compound & space group & case & theory & remark & surface formation energy [J/m2] \\
\hline
MoW$_6$ & R-3 & (11-20) facet, film thickness 6.0 Å & DFT (PBE) & - & 3.6 \\
Ta$_3$CN$_2$ & Amm2 & (010) facet, film thickness 18.3 Å & rev-vdW-DF2 & doubtful: it includes the strain energy of another functional's geometry & 3.6 \\
Ni$_2$CoMn & Pmmm & (110) facet, film thickness 3.9 Å & DFT (LDA) & not the ground state & 2.7 \\
w-BN & - & (10-10) facet, film thickness 8.8 Å & DFT (PBEsol) & doubtful: it includes the strain energy of another functional's geometry & 2.5 \\
MoW & Cmmm & (010) facet, film thickness 8.9 Å & DFT (PBEsol) & - & 3.3 \\
ZrTi2N3 & I4/mmm & (110) surface, 6.6 Å film & MACE-MPA-0 (machine-learned potential) & - & 1.3 \\
CuCo & C2/m & (100) facet, film thickness 4.1 Å & MEAM (force field) & - & 1.4 \\
LiHgTe & Pnma & (100) facet, film thickness 7.8 Å & PET-OMAD-S (machine-learned potential) & doubtful: the cells may differ in a second way, such as a distortion that only some of them made, so their differences needn't come from the stated change & 0.4 \\
PbCaO2 & Pmma & (100) surface, 4.9 Å film & SevenNet-l3i5 (machine-learned potential) & - & 0.2 \\
SnSiC$_2$ & P6$_3$mc & (11-20) facet, film thickness 6.7 Å & DFT (PBE) & - & 1.7 \\
Mo$_2$N & R-3m & (10-11) facet, film thickness 9.8 Å & PET-OMat-S (machine-learned potential) & - & 2.1 \\
CdPb$_3$Te$_4$ & C2/m & (100) facet, film thickness 21.9 Å & DFT (PBE) & doubtful: it includes the strain energy of another functional's geometry & 0.3 \\
AlIn$_2$N$_3$ & Imm2 & (010) facet, film thickness 5.1 Å & DFT (PBEsol) & - & 1.7 \\
SnGeSSe & R3m & (11-20) facet, film thickness 8.0 Å & DFT (LDA) & doubtful: it includes the strain energy of another functional's geometry & 0.4 \\
Hg$_2$Cd$_3$S$_4$Se & R3m & (11-20) facet, film thickness 6.4 Å & MACE-MPA-0+D3(BJ) (machine-learned potential) & - & 0.5 \\
C2Si & P3m1 & (11-20) surface, 4.4 Å film & DFT (r2SCAN) & - & 2.2 \\
HfSnO$_4$ & I4$_1$md & (110) facet, film thickness 9.7 Å & DFT (r2SCAN) & - & 1.5 \\
TiZrO$_4$ & C2/m & (001) facet, film thickness 14.5 Å & DFT (r2SCAN) & doubtful: it includes the strain energy of another functional's geometry & 0.9 \\
NbTiCN & R3m & (11-20) facet, film thickness 4.6 Å & DFT (PBE) & - & 2.9 \\
ScYN$_2$ & P4/mmm & (110) facet, film thickness 11.8 Å & PET-OMat-S (machine-learned potential) & - & 0.9 \\
NiAl5 & P2/m & (001) surface, 19.7 Å film & EAM (force field) & doubtful: the cells may differ in a second way, such as a distortion that only some of them made, so their differences needn't come from the stated change & 1.0 \\
HgCdSTe & P3m1 & (11-20) facet, film thickness 8.7 Å & RPBE & doubtful: it includes the strain energy of another functional's geometry & 0.0 \\
SnNaP & P6$_3$mc & (11-20) facet, film thickness 7.7 Å & DFT (LDA) & - & 0.7 \\
RuTaO$_4$ & Cmmm & (100) facet, film thickness 6.4 Å & DFT (LDA) & - & 1.6 \\